| crystal | symmetry | case | functional | remark | result |
|---|---|---|---|---|---|
| Nb2NiBi | P21/m | - | HSEsol+SOC | - | DOS within ~0.2 eV of EF 0.512 states/eV per atom |
| Mo2FeGaN | P4/mmm | - | r²SCAN | - | DOS within ~0.2 eV of EF 0.510 states/eV per atom; spin polarization near the Fermi level -6.99 %; Hill shear modulus 114.5 GPa; modulus of elasticity (Hill average) 294.5 GPa; single-crystal elastic constant C11 498.0 GPa; single-crystal elastic constant C12 92.71 GPa |
| Ti2CoNi2Si4 | P-3m1 | - | r²SCAN | - | DOS within ~0.2 eV of EF 0.645 states/eV per atom; Hill shear modulus 53.85 GPa; modulus of elasticity (Hill average) 145.9 GPa; single-crystal elastic constant C11 262.5 GPa; single-crystal elastic constant C12 131.2 GPa; single-crystal elastic constant C13 123.4 GPa |
| Ba2Au6In | Fm-3m | - | vdW-DF3-opt2 | doubtful | DOS within ~0.2 eV of EF 0.263 states/eV per atom |
| CeGa | R-3m | - | r²SCAN | - | DOS within ~0.2 eV of EF 1.084 states/eV per atom; Fermi velocity averaged over the Fermi surface 3.999 10⁵ m/s; ΔE (vs. Cmcm phase) 300.9 meV atom⁻¹ |
| Ni2Se3 | R-3 | -1.5% biaxial strain in the (0001) plane, other dimensions held | HSE06 | - | DOS within ~0.2 eV of EF 0.334 states/eV per atom |
| CaCoNiGe2 | P4_2/mmc | - | v2-sregTM | - | DOS within ~0.2 eV of EF 0.466 states/eV per atom; spin polarization near the Fermi level 23.57 %; maximum site-projected spin moment 0.865 Bohr magnetons |
| Co2Pt | Cmcm | - | LDA | - | DOS within ~0.2 eV of EF 0.779 states/eV per atom; spin polarization near the Fermi level -54.94 %; maximum site-projected spin moment 1.724 Bohr magnetons; magnetocrystalline anisotropy K per atom (K > 0 for an easy axis) 0.480 meV atom⁻¹; uniaxial magnetocrystalline anisotropy constant Ku (positive for easy axis) 6.532 MJ/m³; orbital contribution to the magnetic moment of the most magnetic element 0.045 Bohr magnetons |
| Cr2B3 | Cmcm | - | HSE06 | - | DOS within ~0.2 eV of EF 0.321 states/eV per atom |
| SrLaPt2P2 | P-3m1 | - | HSE06 | - | DOS within ~0.2 eV of EF 0.150 states/eV per atom |
| ZrTi2NiSi4 | Pm | -1.2% biaxial strain in the (001) plane | PBEsol | - | DOS within ~0.2 eV of EF 0.579 states/eV per atom; strain energy 2.628 meV atom⁻¹; mean biaxial stress (tension positive) -2.243 GPa |
| Zn3CuSe4 | P-43m | - | mBEEF | doubtful: the average over energy may be far from the value at the Fermi level itself, and can even change the other way | DOS within ~0.2 eV of EF 0.661 states/eV per atom |
| SnReS4 | C2/m | at 2 GPa | r²SCAN-L | - | DOS within ~0.2 eV of EF 0.495 states/eV per atom; spin polarization near the Fermi level 22.43 %; maximum site-projected spin moment 0.662 Bohr magnetons |
| CuCoCl3I | P1 | - | r²SCAN | - | DOS within ~0.2 eV of EF 0.554 states/eV per atom; spin polarization near the Fermi level -92.71 %; maximum site-projected spin moment 2.605 Bohr magnetons |
| Au2Al2C3 | R3m | - | PBEsol | doubtful: the average over energy may be far from the value at the Fermi level itself, and can even change the other way | DOS within ~0.2 eV of EF 0.416 states/eV per atom |
| Ag3Al5 | Pmmm | - | r²SCAN | - | DOS within ~0.2 eV of EF 0.310 states/eV per atom |
| AsSb | C2/m | - | rev-vdW-DF2 | - | DOS within ~0.2 eV of EF 0.077 states/eV per atom |
| NbCu3 | I4/mmm | on the lattice of NbPd3 | PBEsol | - | DOS within ~0.2 eV of EF 0.944 states/eV per atom; Fermi velocity averaged over the Fermi surface 2.689 10⁵ m/s |
| ordered MnGa0.5Al0.5 | P4/mmm | - | optB86b-vdW | - | DOS within ~0.2 eV of EF 0.845 states/eV per atom; Fermi velocity averaged over the Fermi surface 2.387 10⁵ m/s; spin polarization near the Fermi level -70.00 %; maximum site-projected spin moment 1.827 Bohr magnetons |
| UPtSn | P-62m | +1.5% uniaxial strain along [1-100] | PBEsol | - | DOS within ~0.2 eV of EF 2.449 states/eV per atom; spin polarization near the Fermi level 73.99 %; maximum site-projected spin moment 2.250 Bohr magnetons; strain energy 1.071 meV atom⁻¹; uniaxial normal stress (compression negative) 0.954 GPa |
| Os3Pd4 | C2/m | - | BEEF-vdW | - | DOS within ~0.2 eV of EF 1.103 states/eV per atom |
| CrCoCuIn | P4/nmm | - | r²SCAN | - | DOS within ~0.2 eV of EF 0.593 states/eV per atom; spin polarization near the Fermi level 41.57 %; maximum site-projected spin moment 3.055 Bohr magnetons |
| Pt2RuNiSi4 | Pm | - | PBEsol | - | DOS within ~0.2 eV of EF 0.361 states/eV per atom |
| Hf6Al2PN | C2/m | - | HSE06 | - | DOS within ~0.2 eV of EF 0.396 states/eV per atom |